Computed values

Compound	System	Theory	Remark	Result
Co(CH3C(O)CHC(CH2)O) adsorbed on Co/Si-terminated CoSi(100)	-	r2SCAN+rVV10//rev-vdW-DF2	the same calculation in rev-vdW-DF2 missed its lab check; the energy of spin polarization is rev-vdW-DF2's; the slab's lower magnetic state isn't used	formation energy (against Co(s), CH4(g), H2O(g) and H2(g)) 5.31 eV
H interstitial near the amorphous HfO<sub>2</sub>/amorphous In<sub>3</sub>GaZn<sub>2</sub>O<sub>8</sub> interface	amorphous HfO<sub>2</sub> layer, 6.2 Å away from interface 2, bonded to 1 oxygen when the charge is +1 and to 3 hafnium when it is -1, Fermi level at the top of the valence band of amorphous In<sub>3</sub>GaZn<sub>2</sub>O<sub>8</sub>, with respect to H<sub>2</sub> molecules	DFT-r2SCAN	one site in one model; not checked against measurements	formation energy (charge +1) -2.32 eV; formation energy (charge -1) 3.62 eV
atomic Mo adsorbed on Mo/N-terminated β-Mo2N(001)	-	optB88-vdW//rev-vdW-DF2	the same calculation in rev-vdW-DF2 missed its lab check	formation energy (against Mo(s)) 1.96 eV
CH<sub>3</sub>N(CH<sub>3</sub>)CHC on the mixed aluminum/nickel-terminated NiAl (110) surface	-	rev-vdW-DF2	this method missed its lab check	formation energy (against CH4(g), NH3(g) and H2(g)) 4.05 eV
nitrogen substituting for oxygen in amorphous indium zinc oxide with In:Zn = 1:2	O site, d(O–Zn) = 1.95, 2.03 Å and d(O–In) = 2.12, 2.51 Å in the defect-free cell, E<sub>F</sub> = E<sub>CBM</sub>, chemical potentials from ½N<sub>2</sub> and ½O<sub>2</sub>	DFT-HSE06	a learned potential made the glass; not checked against measurements, and a related check on crystals missed; one site in one model; includes a lasting rearrangement of the glass	formation energy (charge +1) 5.22 eV
Rh(111) with adsorbed Rh(C<sub>2</sub>H<sub>5</sub>)F<sub>5</sub>	-	RPBE//rev-vdW-DF2	the same calculation in rev-vdW-DF2 missed its lab check; some starts fell apart, so it may be short-lived	formation energy (against Rh(s), CH4(g), HF(g) and H2(g)) 4.80 eV
CH3N adsorbed on Co(0001)	-	rev-vdW-DF2	this method missed its lab check	formation energy (against CH4(g), NH3(g) and H2(g)) 0.34 eV
self-trapped holes (a peroxide at charge +2) in amorphous InGaZnO4 of low density (5.24 g/cm³)	on atoms within a few Å of an O site at the top of the valence band, originally bonded to Zn at 1.83 Å, Zn at 1.90 Å, In at 2.11 Å, Fermi level at the conduction band minimum, against the perfect film	DFT-r2SCAN	a learned potential made the glass; not checked against measurements, and a related check on crystals missed; one site in one model; the holes would rather be in the valence band	formation energy (charge +2) 3.86 eV
c-CH<sub>2</sub>CHCHCHCHCH/Mo(110)	-	RPBE//rev-vdW-DF2	the same calculation in rev-vdW-DF2 missed its lab check	formation energy (against CH4(g) and H2(g)) 6.31 eV
C-precovered Ru(0001) (3.9 C per nm²) with adsorbed RuF	in-plane cell area 1.02 nm²	r2SCAN+rVV10//rev-vdW-DF2	the same calculation in rev-vdW-DF2 missed its lab check on clean surfaces; the search may have missed a lower arrangement of the layer	formation energy (against Ru(s), HF(g) and H2(g)) 0.43 eV; change in adsorption energy from the clean surface (positive if weaker) 0.25 eV
Ti(CH<sub>3</sub>)<sub>2</sub> on the Al-terminated (110) surface of Al<sub>3</sub>Ti	-	RPBE//rev-vdW-DF2	the same calculation in rev-vdW-DF2 missed its lab check	formation energy (against Ti(s), CH4(g) and H2(g)) 1.22 eV
Cl at an interstitial site in amorphous Ga-Zn oxide (Ga:Zn = 5:1 at. ratio)	at a site where it rests at charge -1 as a chloride ion, with Cl bonded to Zn at 2.26 Å, Ga at 2.49 Å, Zn at 2.76 Å, Fermi level at the conduction band minimum, against ½Cl2	DFT-r2SCAN	a learned potential made the glass; not checked against measurements; one site in one model	formation energy (charge -1) -1.16 eV
Ir(111) with adsorbed NH	-	rev-vdW-DF2	this method missed its lab check	formation energy (against NH3(g) and H2(g)) -0.21 eV
Rh(C<sub>2</sub>H<sub>4</sub>)<sub>2</sub> on the mixed aluminum/rhodium-terminated RhAl (110) surface	-	optB88-vdW//rev-vdW-DF2	the same calculation in rev-vdW-DF2 missed its lab check	formation energy (against Rh(s), CH4(g) and H2(g)) 3.12 eV
fluorine interstitial defect in amorphous In-Ga-Zn oxide of metal composition In:Ga:Zn = 3:1:1	site of a threefold-coordinated fluoride anion at charge -1, F–In distances of 2.23, 2.35 and 2.53 Å, Fermi energy at the conduction band edge, with respect to ½F<sub>2</sub>	DFT-HSE06	a learned potential made the glass; not checked against measurements; one site in one model	formation energy (charge -1) -2.96 eV
interstitial O<sub>2</sub> molecule in 1:1:4 amorphous In-Ga-Zn oxide (ratio In:Ga:Zn)	site adjoining a void, optimized at q = 0 to O<sub>2</sub> of spin multiplicity 3, one O with no M–O bond, the other with a 2.30 Å bond to Zn, ε<sub>F</sub> at the CBM, chemical potential set by O<sub>2</sub> gas	DD-PBE0	a learned potential made the glass; not checked against measurements, and a related check on crystals missed; without dispersion; one site in one model; includes a lasting rearrangement of the glass	formation energy (charge 0) 1.21 eV; formation energy (charge -2) -0.73 eV
CH3N(CH2)CH2CH(CH3)O adsorbed on Ni-terminated δ-Ni2Si(100) (axes b < a < c)	-	rev-vdW-DF2	this method missed its lab check	formation energy (against CH4(g), NH3(g), H2O(g) and H2(g)) 3.29 eV
TiI2/TiN(100) with mixed N/Ti termination	-	optB88-vdW//rev-vdW-DF2	the same calculation in rev-vdW-DF2 missed its lab check	formation energy (against Ti(s), HI(g) and H2(g)) -3.91 eV
adsorbed CHCCHCHC on the Si termination of C49-TiSi<sub>2</sub>(021) (indexed with a < c < b)	-	r2SCAN+rVV10//rev-vdW-DF2	the same calculation in rev-vdW-DF2 missed its lab check	formation energy (against CH4(g) and H2(g)) 6.27 eV
interstitial N<sub>2</sub> molecule in 1:2:1 amorphous In-Ga-Zn oxide (ratio In:Ga:Zn)	E<sub>F</sub> = E<sub>CBM</sub>, with respect to N<sub>2</sub>(g), site bordering a void, geometry at charge 0: N<sub>2</sub> molecule, one N with d(N–Zn) = 2.36 Å, the other without metal bonds	DFT-HSE06	a learned potential made the glass; not checked against measurements; without dispersion; one site in one model; includes a lasting rearrangement of the glass	formation energy (charge 0) 1.39 eV
Al(CH3CH(CH2)CH3)I adsorbed on Al-terminated Al3Ta(110)	-	RPBE//rev-vdW-DF2	the same calculation in rev-vdW-DF2 missed its lab check	formation energy (against Al(s), CH4(g), HI(g) and H2(g)) 1.75 eV
SiH3SiHSiH3 adsorbed on Ru/Si-terminated CsCl-type RuSi(110) precovered with 1.2 dmbd per nm²	1.7 nm² cell, dmbd: 2,3-dimethylbutadiene	optB88-vdW//rev-vdW-DF2	the same calculation in rev-vdW-DF2 missed its lab check on clean surfaces; a bond is so stretched that an adsorbate may be little more than its pieces; an adsorbed state may be short-lived	formation energy (against SiH4(g) and H2(g)) -2.13 eV
interstitial N<sub>2</sub> molecule in 1:3:2 amorphous In-Ga-Zn oxide (ratio In:Ga:Zn)	averaged over sites adjacent to voids, E<sub>F</sub> at the CBM, relative to N<sub>2</sub> gas	HSE06 (relaxed in HSE06)	a learned potential made the glass; not checked against measurements; without dispersion	formation energy (charge 0) 1.31 eV
PF adsorbed on Si-terminated IrSi(011) (axes b < a < c)	-	r2SCAN+rVV10//rev-vdW-DF2	the same calculation in rev-vdW-DF2 missed its lab check	formation energy (against HF(g), PH3(g) and H2(g)) -1.65 eV
W(110) with adsorbed CH<sub>3</sub>N(CH)CH<sub>3</sub>	-	optB88-vdW//rev-vdW-DF2	the same calculation in rev-vdW-DF2 missed its lab check	formation energy (against CH4(g), NH3(g) and H2(g)) 1.57 eV
Ta(CH3)3Cl adsorbed on Si-terminated TaSi2(10-12)	-	r2SCAN+rVV10//rev-vdW-DF2	the same calculation in rev-vdW-DF2 missed its lab check; some starts fell apart, so it may be short-lived	formation energy (against Ta(s), CH4(g), HCl(g) and H2(g)) 0.75 eV
F on O's site in amorphous In-Ga oxide (In:Ga = 3:1)	at an O site originally bonded to Ga at 1.95 Å, In at 2.14 Å, In at 2.26 Å, In at 2.45 Å, Fermi level at the conduction band minimum, against ½F2 and ½O2	HISS	a learned potential made the glass; not checked against measurements; one site in one model	formation energy (charge +1) -0.74 eV
fluorine substituting for oxygen in amorphous indium gallium oxide with In:Ga = 1:5	O site originally coordinated by two Ga (1.84, 1.87 Å) and one In (2.09 Å), Fermi level at the CBM, referenced to ½F<sub>2</sub> and ½O<sub>2</sub>	DFT-HSE06	a learned potential made the glass; not checked against measurements; one site in one model	formation energy (charge -1) 0.33 eV
hydrogen at an interstitial site near the junction of orthorhombic-phase Hf<sub>0.5</sub>Zr<sub>0.5</sub>O<sub>2</sub>(100) and amorphous SiO<sub>2</sub>	1.4 Å into the amorphous SiO2 from interface 2, bonded to 1 O at charge +1, bonded to 1 Hf + 1 Zr at charge -1, Fermi level at the VBM of orthorhombic Hf0.5Zr0.5O2, against H2 molecules	HISS	one site in one model; not checked against measurements	formation energy (charge +1) -4.68 eV
HCO on the mixed nickel/silicon-terminated NiSi (111) surface	-	r2SCAN+rVV10//rev-vdW-DF2	the same calculation in rev-vdW-DF2 missed its lab check	formation energy (against CH4(g), H2O(g) and H2(g)) 0.62 eV
fluorine interstitial defect in amorphous In-Ga-Zn oxide of metal composition In:Ga:Zn = 2:1:3	site of a threefold-coordinated fluoride anion at charge -1, F–Zn distances of 1.97, 2.05 and 2.45 Å, Fermi energy at the conduction band edge, with respect to ½F<sub>2</sub>	DD-PBE0	a learned potential made the glass; not checked against measurements; one site in one model	formation energy (charge -1) -3.27 eV
incorporated water (one molecule, as H2O or two hydroxyls) in amorphous In-Ga-Zn-O with [In]:[Ga]:[Zn] = 1:1:2	at a site beside a void where it rests at charge 0 as two hydroxyls, with O bonded to Zn at 1.94 Å, Zn at 2.00 Å, In at 2.35 Å, and O bonded to Zn at 2.05 Å, In at 2.21 Å, Fermi level at the conduction band minimum, against water vapour	HSE06 (relaxed in HSE06)	a learned potential made the glass; not checked against measurements, and a related check on crystals missed; without dispersion; one site in one model; includes a lasting rearrangement of the glass	formation energy (charge 0) -1.46 eV